First-principles data

With PBEsol, we obtain for orthorhombic ordered Hf0.25Ti0.75O2 (Immm) (+2.25% (001) biaxial strain) (remark: doubtful) a CBM effective mass of 1.04 m0.
Calculations on Li5PO (F-43m) with PBE+D3(BJ) yield a CBM effective mass of 0.13 m0.
Calculations on W3MoS8 (Imm2) with PBE+D3(BJ) (remark: doubtful) yield a CBM effective mass of 0.55 m0.
Calculations on cubic KRbInAgCl6 (F-43m) with PBEsol+D3 yield a CBM effective mass of 0.26 m0.
Calculations on tetragonal AlHf2NbO8 (I-4) with r²SCAN yield a CBM effective mass of 1.54 m0.
With PBE, we obtain for Sc2InAl3N6 (C2/m) (remark: doubtful) a CBM effective mass of 0.33 m0.
Calculations on monoclinic Pb2ZrSnSe6 (Cm) (+1.5% shear, axes [100] and [010]) with PBEsol yield a CBM effective mass of 0.52 m0.
Calculations on monoclinic Cd3ZnSSe3 (Cm) (+2% (001) biaxial strain) with PBEsol yield a CBM effective mass of 0.07 m0.
Calculations on orthorhombic ordered Si0.5Ge0.5 (Imm2) (-0.5% (010) biaxial strain) with vdW-DF2 yield a CBM effective mass of 0.26 m0.
With PBEsol, we obtain for monoclinic LaYNb2O8 (P2) (+1.5% (100) biaxial strain) a CBM effective mass of 1.86 m0.
With PBEsol, we obtain for tetragonal Sr2MgWO6 (P4/mcc) (remark: doubtful) a CBM effective mass of 1.36 m0.
Calculations on a sheet of In3GaTe2Se2 with PBEsol yield a CBM effective mass of 0.18 m0.